Formula, Case, Method, Remark, Result
free pair of neutral manganese and strontium atoms, "lowest-lying state found, unrestricted orbitals", scalar-relativistic r2SCAN, "spin-contaminated, so the true ground state's may differ", net number of unpaired spins (3 Å apart) 5
an isolated pair of neutral Cu and Bi atoms, "lowest electronic state found, spin-unrestricted", scalar-relativistic r2SCAN, -, net number of unpaired spins (1 Å apart) 0.00; net number of unpaired spins (1.1 Å apart) 2; net number of unpaired spins (1.2 Å apart) 2; net number of unpaired spins (1.3 Å apart) 2; net number of unpaired spins (1.4 Å apart) 2; net number of unpaired spins (1.5 Å apart) 2
free pair of neutral chromium and iron atoms, "lowest-lying state found, unrestricted orbitals", scalar-relativistic PBE0, unlike r2SCAN's, net number of unpaired spins (0.2 Å apart) 0.00
an isolated pair of neutral Co and Mo atoms, "lowest electronic state found, spin-unrestricted", scalar-relativistic MP2, "less sure, as one determinant describes the pair poorly; unlike r2SCAN's", net number of unpaired spins (2 Å apart) 5
free pair of neutral beryllium and oxygen atoms, "lowest-lying state found, unrestricted orbitals", scalar-relativistic CCSD(T), unlike r2SCAN's, net number of unpaired spins (0.15 Å apart) 2
free pair of neutral zirconium and barium atoms, "lowest-lying state found, unrestricted orbitals", scalar-relativistic r2SCAN, -, net number of unpaired spins (0.35 Å apart) 0.00; net number of unpaired spins (0.4 Å apart) 0.00; net number of unpaired spins (0.45 Å apart) 2; net number of unpaired spins (0.5 Å apart) 4; net number of unpaired spins (0.6 Å apart) 0.00; net number of unpaired spins (0.8 Å apart) 2
free pair of neutral germanium and tantalum atoms, "lowest-lying state found, unrestricted orbitals", scalar-relativistic ωB97M-V, unlike r2SCAN's, net number of unpaired spins (1 Å apart) 1; net number of unpaired spins (1.6 Å apart) 1; net number of unpaired spins (1.8 Å apart) 1; net number of unpaired spins (2 Å apart) 1; net number of unpaired spins (2.2 Å apart) 1
free pair of neutral helium and barium atoms, "lowest-lying state found, unrestricted orbitals", scalar-relativistic ωB97M-V, unlike r2SCAN's, net number of unpaired spins (0.9 Å apart) 0.00; net number of unpaired spins (1 Å apart) 0.00; net number of unpaired spins (1.1 Å apart) 0.00
free pair of neutral cadmium and tantalum atoms, "lowest-lying state found, unrestricted orbitals", scalar-relativistic ωB97M-V, unlike r2SCAN's, net number of unpaired spins (0.4 Å apart) 3; net number of unpaired spins (0.9 Å apart) 3; net number of unpaired spins (2 Å apart) 3; net number of unpaired spins (2.2 Å apart) 3; net number of unpaired spins (2.4 Å apart) 3; net number of unpaired spins (2.6 Å apart) 3
free pair of neutral calcium and antimony atoms, "lowest-lying state found, unrestricted orbitals", scalar-relativistic r2SCAN, "spin-contaminated, so the true ground state's may differ", net number of unpaired spins (0.25 Å apart) 1
free pair of neutral sodium and lead atoms, "lowest-lying state found, unrestricted orbitals", scalar-relativistic r2SCAN, -, net number of unpaired spins (1.2 Å apart) 3; net number of unpaired spins (1.3 Å apart) 3; net number of unpaired spins (1.4 Å apart) 3; net number of unpaired spins (1.5 Å apart) 3; net number of unpaired spins (1.6 Å apart) 3; net number of unpaired spins (1.8 Å apart) 3
free pair of neutral molybdenum and ruthenium atoms, "lowest-lying state found, unrestricted orbitals", scalar-relativistic CCSD(T), "less sure, as one determinant describes the pair poorly; unlike r2SCAN's", net number of unpaired spins (1.1 Å apart) 2